DFT results

Crystal & Space group & System & Functional & Remark & Result \\
\hline
Si$_{28}$B$_{24}$N$_{54}$C$_{8}$H$_{10}$ model of amorphous SiBCN with 8 at.% hydrogen & - & one CO molecule, static, min.-energy site, 1 cell, d(center–nearest atom) = 2.75 Å in pristine glass, min. contact d(C···Si) = 2.05 Å & r²SCAN+rVV10 & the glass is a bond-switching model; bonds of the glass change; for the intact gas, which may also react with the glass; counted from a lower form of the glass & harmonic vibrational frequency of the guest's highest mode with the glass atoms frozen 2160 cm⁻¹; harmonic vibrational frequency of the guest's 2nd highest mode with the glass atoms frozen 400 cm⁻¹; harmonic wavenumber ν̃ of the 3rd highest guest mode in a rigid glass matrix 290 cm⁻¹; 4th highest harmonic frequency of the guest (host atoms fixed) 240 cm⁻¹; 5th highest harmonic frequency of the guest (host atoms fixed) 150 cm⁻¹; 6th highest harmonic frequency of the guest (host atoms fixed) 60 cm⁻¹ \\
gas-phase dissociative ionization e⁻ + tBu-amd → (CH3)2CNC(CH3)NC(CH3)3⁺ + CH3 + 2 e⁻ & - & parent molecule: the neutral radical of the N,N'-di-tert-butylacetamidinato ligand & r²SCAN-D4//ωB97X-D3(BJ) & not checked against measurements & thermodynamic energy threshold E$_{thr}$ at 0 K 7.97 eV \\
interstitial O in amorphous In-Ga-Zn oxide (In:Ga:Zn = 1:3:6) & - & at a site where it rests at charge 0 as a peroxide ion, with O bonded to Ga at 1.92 Å, Zn at 2.13 Å, Zn at 2.19 Å, and O bonded to Zn at 2.08 Å, Ga at 2.08 Å & r²SCAN & a learned potential made the glass; not checked against measurements, and a related check on crystals missed; the RPA puts such levels lower in energy; one site in one model; includes a lasting rearrangement of the glass & E$_{CBM}$ - E(0/2−) 1.11 eV \\
amorphous SiO2 with 4.1 OH per nm² & - & reaction O-H* + Hf(NMe2)4 → O-Hf(NMe2)3* + HNMe2 (Hf(NMe2)4 = tetrakis(dimethylamido)hafnium) at a full inhibitor layer of methanesulfonic acid (bound by MeSO3H + OH* → CH3SO3* + H2O; 3.4 per nm²), less one molecule per cell,, 1.45 nm² cell & rev-vdW-DF2//r²SCAN+rVV10 & not checked against measurements; an unconfirmed saddle; one patch of a glass that a learned potential made; the slab has a lower form & E$_{TS}$ relative to the separated reactants -0.60 eV; activation energy from the adsorbed state 0.06 eV \\
amorphous InGaZnO_x (In/Ga/Zn molar ratio 2/2/1) & - & O atom (bonded to 1 In and 2 Ga; 2.54 Å from the defect) at interstitial H (charge -1; as a hydroxyl; nearest metals In at 2.6 Å, In at 2.6 Å, In at 2.8 Å, Zn at 3.1 Å and In at 3.2 Å) & LAK on r²SCAN geometries & such values missed their lab check; a learned potential made the glass; metals trap two of the electrons, and in HSE06 such forms are almost never as stable as charge +1; includes a lasting rearrangement of the glass & ¹⁷O C_Q 4.54 MHz \\
BN & F-43m & antiphase boundary on (110), after sliding sideways from the ideal structure, under 2% compressive biaxial strain in the plane & HSE06 on r²SCAN geometries & not checked against measurements & fault energy per unit area 6469 mJ/m² \\
clean Mo(110) & - & tetraisopropoxohafnium adsorbed, 1.54 nm² supercell & transition-state theory on optB88-vdW//r²SCAN+rVV10 & not checked against measurements & Arrhenius activation energy of molecular desorption at 250 °C 3.38 eV; log10 of the molecular desorption rate constant in s⁻¹ at 150 °C -17.7; log10 of the molecular desorption rate constant in s⁻¹ at 250 °C -10.0; log10 of the molecular desorption rate constant in s⁻¹ at 350 °C -4.8; log10 of the molecular desorption rate constant in s⁻¹ at 450 °C -1.1 \\
rs-GaN with 25 cation% Ca and 25 cation% Ti & - & zero stress, one Ga$_{24}$Ca$_{12}$Ti$_{12}$N$_{48}$ special quasirandom structure (SQS) & r²SCAN+rVV10 & - & volume per cation site 22.08 Å3 \\
H interstitial in amorphous Ga-Zn-O (Ga:Zn = 1:1) & - & -1 charge state, H–Zn and H–Ga bond lengths 1.66 and 1.76 Å, shortest H···O distance 2.41 Å & r²SCAN & a learned potential made the glass; this method's wavenumbers just missed their lab check & highest harmonic vibrational frequency of H 1500 cm⁻¹; Q$_{B}$(H) -0.47 e \\
periclase (magnesium monoxide) & - & Ni$_{\mathrm{i}}$ center, at the chemical-potential limit giving the lowest formation energy, Δμ(Ni) = 0 eV (elemental reference) & r²SCAN with HSE06 band edges & a lower state may be missing; an unsure finite-size correction; not checked against measurements & defect formation energy of the +3 charge state for E$_{F}$ at the valence band edge 1.61 eV \\
[NbO(OH)3(H2O)2](aq) + C6H8O7 ⇌ [Nb(C6H6O7)(OH)3](aq) + 3 H2O & - & ligand, in any protonation state: citrate & PBE0-D3(BJ)/SMD//B3LYP-D4 with 12 explicit outer waters & not checked against measurements, and ωB97M-V/SMD's mean absolute error on binding constants is 1.8 log units & decadic logarithm of K$_{eq}$ at 25 °C 7.7 \\
Cl-for-Al substitution at the Σ11 (113) symmetric [1$\bar{1}$0] tilt GB in Al$_{3}$Sc (L1_2) & - & A = 1.11 nm² per solute & PBEsol & not checked against measurements & impurity segregation energy at the most favourable site with respect to a substitutional lattice site in bulk Al$_{3}$Sc (negative = exothermic) -1.31 eV \\
SiO$_{2}$/Al$_{0.25}$Ga$_{0.75}$N (polar faces) & - & Al atom (bonded to 3 N at 1.81 to 1.83 Å; 1.1 Å into the Al0.25Ga0.75N from the interface at the metal face (0001) of Al0.25Ga0.75N) in a stack & r²SCAN ΔSCF on HSE06 geometries & atoms' shifts narrowly missed their lab check; one small model of the interface; the frozen core made Al's shifts 12% off in test molecules & ΔBE(Al 2p) vs. the Al$_{0.25}$Ga$_{0.75}$N interior mean 0.60 eV \\
WN & Pm-3m & Mn on W's site, rich limits set by the pure elements or spontaneous vacancies, ignoring other compounds & r²SCAN & not checked against measurements & defect formation energy of dissolved Mn, W-rich chemical potentials, bulk Mn reference 0.92 eV; defect formation energy of dissolved Mn, N-rich chemical potentials, bulk Mn reference -0.04 eV \\
a 6-atom Ta cluster on bare monoclinic HfO2(-111) & - & lowest form found, unreacted with the surface & r²SCAN+rVV10 & this method missed its lab check & formation energy per atom relative to the bulk metal 2.24 eV; per-atom atomization energy of the supported cluster, to free atoms and the bare surface 6.06 eV; E$_{frag}$ (3 + 3 atoms, fragments adsorbed) 2.98 eV \\
β-Si$_{3}$N$_{4}$(0001) with 6.0 NH$_{2}$/nm² and 6.0 NH/nm² & - & band of the antisymmetric Si-N stretch of N bonded to Hf and two Si (one mode per cell) at the reacting site before the step N-HfCl3* + NH3 → N-HfCl2(NH2)* + HCl (earlier: HfCl4 binds at N-H and loses Cl as HCl), cell area 1.5 nm² & r²SCAN+rVV10 & such values missed their lab check in r2SCAN+rVV10 & ω$_{harm}$ 1045 cm⁻¹; harmonic vibrational frequency upon H-to-D isotopic substitution 1046 cm⁻¹ \\